Simulation summary

formula  space group  case  theory  remark  result
alpha-quartz SiO2  P3221  Zr on Si's site next to interstitial H, charge 0, spin 1/2, about C1 symmetry, nucleus: Zr with 4 O at 1.93 to 2.19 Å, part of the defect and with the most spin  DD-PBE0 on HSE06 geometries  this charge is never the stable one  Voronoi spin population of the atom 0.611 electrons
H/O/TiN(111) with a full O layer on the next-layer N sites and an H:O ratio of 1:3, H sitting on O  -  dichlorobis(cyclopentadienyl)hafnium adsorbed, A = 0.93 nm² per cell  RPBE//r²SCAN+rVV10  not checked against measurements  adsorption energy of the intact molecule, negative when bound 0.13 eV
reaction ZrH3Cl(g) + e⁻ → ZrH2Cl⁺(g) + H(g) + 2e⁻  -  -  CCSD(T)//ωB97X-D3(BJ)  not checked against measurements  thermodynamic threshold energy at 0 K 10.54 eV
monoclinic HfO2(010) slab contacted on both sides by TiN(001)  -  O atom (bonded to 2 Hf at 1.95 to 1.97 Å with an angle of 108°; 2.7 Å from the defect's centre; 4.3 Å into the monoclinic HfO2(010) from the electrode's outer plane) at interstitial O (2.1 Å into the monoclinic HfO2(010) from the electrode's outer plane) in a stack  r2SCAN meta-GGA  one small model of the interface; the stack has a lower, rebuilt form; includes a wider rearrangement of the stack; atoms move off their sites  topological (Bader) charge of O in the ground state -1.24 e; screening charge (electrons gained) on the core-hole atom in bands within roughly 1 eV of E_F 0.00
bare Al(111)  -  etch step HF(g) → F (on 1 Al) + H (on 3 Al) (HF breaking its H-F bond), 1.10 nm² cell  r²SCAN+rVV10  not checked against measurements  activation barrier relative to the adsorbed state 0.23 eV; TS energy relative to separated reactants 0.07 eV; backward reaction barrier 1.34 eV
Si  -  Sb_Si center  r2SCAN meta-GGA  may be far off, from a poor partition  Q_Bader(Sb), q = +1 -0.41 e
SiHCH3(a) → SiCH3(a) + H(a) on the Si-terminated (112) face of the tetragonal polymorph of WSi2  -  -  harmonic transition-state theory on optB88-vdW//rev-vdW-DF2  the same calculation in rev-vdW-DF2 missed its lab check on barriers; the barrier may be too low, as DFT didn't follow the whole path  log10 k_fwd (s⁻¹) at 200 °C 7.4; log10 k_fwd (s⁻¹) at 300 °C 8.4; log10 k_fwd (s⁻¹) at 400 °C 9.1; log10(k_rev/s⁻¹) at 300 °C, per site at unit coverages 6.4
bond-breaking step H2O* → OH* + H* on fluorine-precovered molybdenum (110), 10.7 F nm⁻²  -  in-plane cell area 1.12 nm²  r²SCAN+rVV10//rev-vdW-DF2  the same calculation in rev-vdW-DF2 missed its lab check on clean surfaces' barriers; the layer has a lower arrangement that the search missed; the barrier may be too high, as the path starts above the reactants' lowest state  reaction barrier measured from the adsorbed reactant 0.94 eV; transition-state energy relative to the separately adsorbed products 1.98 eV; difference in gas-referenced transition-state energy between the covered and clean surfaces (covered − clean) 0.26 eV
pristine (0001) face of the α polymorph of Al2O3  -  ordered monolayer of the alcohol C12H26O (R-OH → RO* + H*, R = dodecyl, H* on a surface anion), 2.56 × 10¹⁴ molecules/cm², 1 per cell  rev-vdW-DF2  not checked against measurements  reaction energy per molecule relative to the uncoated surface and gas-phase molecules (negative = favorable) -2.56 eV; area-normalised energy of reaction between the uncoated substrate and the vapour (negative when exothermic) -6.5 eV/nm²
gas-phase dissociative electron attachment e⁻ + ZrCl3(dmp) → ZrCl2(dmp)⁻ + Cl  -  dmp: 3-dimethylaminopropyl  r²SCAN-D4//ωB97X-D3(BJ)  not checked against measurements  thermodynamic threshold energy at 0 K 4.56 eV
amorphous Ga2O3  -  O atom (neighbours Ga at 1.82 Å (which has 5 O), Ga at 1.84 Å (4 O), Ga at 1.89 Å (4 O); 3.07 Å from the defect) at an O vacancy (charge +2; the missing O was bonded to 3 Ga; nearest metals Ga at 2.2 Å, Ga at 2.4 Å, Ga at 2.7 Å, Ga at 3.4 Å and Ga at 3.5 Å), 1 eV broadening, energy scale calibrated to ZnO's measured peak  LAK with a full core hole on r²SCAN geometries  such values missed their lab check; a learned potential made the glass  E_onset (O K-edge, σ = 0.25 Mb) 533.18 eV; O K-edge XAS centroid (528–548 eV) 538.86 eV; oxygen K-edge absorption peak energy (1st of 2 peaks) 535.1 eV; hν at the 2nd of 2 O K-edge absorption maxima 537.0 eV
O vacancy decorated with 2 H atoms near the amorphous HfO2/amorphous InGaZnO4 interface  -  in the amorphous InGaZnO4, 6.3 Å away from interface 1  HSE06 hybrid DFT  one site in one model; includes a wider rearrangement of the stack; the passivant doesn't stay bonded at the defect; not checked against measurements  energy released on binding 2 free H atoms, for E_F = E_CBM of amorphous InGaZnO4 5.27 eV
isolated neutral Cu–Xe atom pair  -  lowest electronic state located, positive if the negative end points away from Xe  scalar-relativistic r²SCAN  -  dipole moment at R = 0.3 Å -1.50 D; dipole moment at R = 0.35 Å 0.45 D; dipole moment at R = 0.4 Å -1.07 D; dipole moment at R = 0.45 Å 0.27 D; dipole moment at R = 0.5 Å -0.36 D; dipole moment at R = 0.6 Å -2.20 D
[BiF2(H2O)5]⁺ dissolved in water  -  distorted pentagonal bipyramidal, singlet  B3LYP-D4/C-PCM with no outer waters  -  largest harmonic vibrational wave number ν̃ 3835 cm-1
low-density amorphous InGaZnO4 (5.53 g/cm³)  -  O atom (bonded to 1 In, 1 Ga and 1 Zn; 2.92 Å from the defect) at an O vacancy holding one H (charge +1; as H on metal; the missing O was bonded to 1 In, 2 Ga and 1 Zn; nearest metals Ga at 1.7 Å, In at 2.5 Å, Ga at 2.6 Å, Zn at 2.7 Å and Ga at 3.4 Å)  r2SCAN meta-GGA  not checked against measurements; a learned potential made the glass; without the cell's charged background, about 0.2 eV higher per unit of positive charge; with the core hole its sign may differ  O 1s XPS binding energy shift (initial-state approximation) referenced to the mean of all O sites in the defect-free film -0.75 eV; defect-induced initial-state shift in the O 1s binding energy of the same atom -0.32 eV
polar orthorhombic (Pca21) HfO2  -  clamped to the polar phase's (011) plane at -1% biaxial strain, in its own lowest orientation  DFT-LDA  not checked against measurements  smallest pseudocubic lattice constant 4.979 angstrom; intermediate-length cell edge in the pseudocubic setting 4.991 angstrom; max(a_pc, b_pc, c_pc) 5.131 angstrom